Calculated properties

compound  symmetry  theory  remark  result
NaCl-type plutonium arsenide  -  r2SCAN+rVV10  -  reflectance (450 nm) 35 %; reflectance (550 nm) 36 %; reflectance (633 nm) 34 %; reflectance (650 nm) 33 %
YTa₂Ga₂  I4/mmm, #139  r2SCAN  -  electrons per atom (filled shells, Ga 4p) 2.4; band centre from the Fermi level (filled shells, Ga 4p) -2.33 eV
Y₄RuGa  C2/c, #15  r2SCAN  -  plasma frequency 2.07 eV; rms Fermi velocity 2.31 ×10⁵ m/s; resistivity times mean free path 28.3 ×10⁻¹⁶ Ω m²; lowest plasma frequency 1.72 eV; highest plasma frequency 2.35 eV; resistivity times mean free path along best axis 22.9 ×10⁻¹⁶ Ω m²
Sr₂GdOsO₆  C2/m, #12  r2SCAN  -  energy above hull 6 meV/atom; cohesive energy 5.97 eV/atom; density 7.28 g/cm³; formation energy with spin-orbit coupling -2.699 eV/atom
La2Ir4ZnSn3  P-4m2  r2SCAN  -  mean Bader charge (La) 1.66 e; mean Bader charge (Ir) -1.27 e; mean Bader charge (Zn) 0.31 e; mean Bader charge (Sn) 0.48 e
C₈H₈N₂S  P-1, #2  r2SCAN+rVV10 shifted to the HSE06 gap  -  onset of direct absorption at 1 per μm 3.01 eV; calculated onset above band gap 0.06 eV; onset of direct absorption at 10 per μm 3.08 eV; direct absorption at 589 nm 0.00 per μm; efficiency of an ideal solar cell 0.5 μm thick by direct absorption 4.4 %
Zn₅In₂Te₈  I-4m2, #119  r2SCAN+rVV10  -  formation energy -0.5 eV/atom
Tb₂NiMnO₆  P2₁/c, #14  r2SCAN+U shifted to the HSE06 gap  4f levels left out  onset of direct absorption at 1 per μm 3.35 eV; calculated onset above band gap 0.32 eV; onset of direct absorption at 10 per μm 3.41 eV; direct absorption at 589 nm 0.00 per μm; efficiency of an ideal solar cell 0.5 μm thick by direct absorption 1.7 %
SrCaMgSbAs  Cmc2₁, #36  r2SCAN+rVV10  -  distance to the next valence band 0.04 eV
CaHf₂F₁₁  Ibam, #72  r2SCAN  -  density 4.82 g/cm³
CuCdCr₄O₈  I-4m2, #119  r2SCAN+U shifted to the HSE06 gap  -  calculated onset above band gap 0.08 eV; onset of direct absorption at 10 per μm 2.34 eV; direct absorption at 589 nm 0.00 per μm; efficiency of an ideal solar cell 0.5 μm thick by direct absorption 15.7 %
Nd₂AlGe₆  C2/m, #12  r2SCAN  -  elastic constant (C46) 0.3 GPa
SrCaCuSi₃  Fmmm, #69  r2SCAN  -  reflectance (450 nm) 43 %; reflectance (550 nm) 40 %; reflectance (633 nm) 40 %; reflectance (650 nm) 40 %
Ti₂CuSb₃  P-4m2, #115  r2SCAN  -  sizes of spin moments (with spin-orbit coupling, Ti) 0.31 μB; net spin moment (with spin-orbit coupling) 0.84 μB per formula unit
Bi₂InS₄F  C2/m, #12  r2SCAN  -  nearest neighbours (In–S) 2.54 Å; nearest neighbours (Bi–S) 2.67 Å; nearest neighbours (Bi–F) 2.76 Å
CaRuGe  P4/nmm, #129  r2SCAN  -  permittivity at 633 nm (ε1) 3.8; permittivity at 633 nm (ε2) 14
NaLi₂Bi₃S₆  C2/m, #12  r2SCAN with spin–orbit coupling  -  valence spin splitting 0.00 meV; valence spin splitting coefficient α 0.00 eV Å; conduction spin splitting 0.00 meV; conduction spin splitting coefficient α 0.00 eV Å
MgMn₆Ge₆  Immm, #71  r2SCAN  -  mean Bader basin volume (Mg) 6.2 Å³; mean Bader basin volume (Mn) 12.1 Å³; mean Bader basin volume (Ge) 19.3 Å³
Na4H2O  Pbam  r2SCAN  -  mean electron effective mass 0.53 m_e
Ca₂Au₃Sb  Fmmm, #69  r2SCAN  -  colour CIELAB (L*) 78; colour CIELAB (a*) -6; colour CIELAB (b*) 11; colour CIELAB (C*) 13
Zr₄Ag₃  I4/mmm, #139  r2SCAN  -  unscreened plasma energy of free electrons 3.51 eV; least unscreened plasma energy over polarisations 2.78 eV; lowest plasmon 12.31 eV; sunlight absorbed by an opaque piece 41 %; daylight through a 10 nm film 18 %; width of hyperbolic range 0.00 eV
CsCaScBr₆  P312, #149  r2SCAN+rVV10  -  mean electron effective mass 27.00 m_e
CaPbCoF6  P-31c  r2SCAN+U  -  electron density of states mass 35 m_e; effective density of conduction states at 300 K 5.1e+21 per cm³; distance to the next conduction band of its spin 0.39 eV; hole mass 16 m_e; hole density of states mass 11 m_e; effective density of valence states at 300 K 9.4e+20 per cm³
Y₂Ni₄RhSi₃  P-4m2, #115  r2SCAN  -  nearest neighbours (Ni–Si) 2.27 Å; nearest neighbours (Ni–Rh) 2.41 Å; nearest neighbours (Y–Ni) 2.95 Å
Zr4IrC2  Cmcm  r2SCAN  -  interband ε2 (0.5 eV) 71; interband ε2 (0.75 eV) 59; interband ε2 (1 eV) 37; interband ε2 (1.25 eV) 26; interband ε2 (1.5 eV) 23; interband ε2 (2 eV) 15
La₁₁Mg₉Ag₄  Cmmm, #65  r2SCAN  -  net magnetic moment 0.0 μB/atom
ordered Cs₀.₅K₀.₅CaBi  P4mm, #99  r2SCAN  -  r2SCAN gap without the coupling 1.48 eV
ordered Mg₀.₅Cd₀.₅Te  R3m, #160  r2SCAN+rVV10  -  bulk modulus 40 GPa
RhPt₁₂Cu₃  P4/mmm, #123  r2SCAN  -  mean Bader basin volume (Rh) 13.2 Å³; mean Bader basin volume (Pt) 15.8 Å³; mean Bader basin volume (Cu) 9.9 Å³
Mg₄HfIn₅  P4/mmm, #123  r2SCAN  -  states at Fermi level with spin-orbit coupling 0.44 per eV per atom
potassium hexafluoroplumbate (K₂PbF₆)  P-3m1, #164  HSE06  -  calculated band gap 5.5 eV
Co₂Sn₃Se₃  R-3, #148  r2SCAN  -  energy above hull 0.0 meV/atom; cohesive energy 3.70 eV/atom; density 7.11 g/cm³; formation energy with spin-orbit coupling -0.343 eV/atom